hybrid DFT (HSE06) run on α-Al2O3 (R-3c), C on Al's site next to Zn on Al's site, charge +1, spin 1/2, about C1 symmetry, nucleus: Zn with 5 O at 1.93 to 2.14 Å, part of the defect, 1.94 Å from the atom with the most spin finished: quadrupole coupling eQVzz/h of ⁶⁷Zn = 18.8 MHz, field-gradient asymmetry η = 0.85, net spin on the atom (in its Voronoi cell) = 0.017 electrons, net s spin on the atom (in its PAW sphere) = -0.004 electrons, net p spin on the atom (in its PAW sphere) = -0.004 electrons, net d spin on the atom (in its PAW sphere) = 0.024 electrons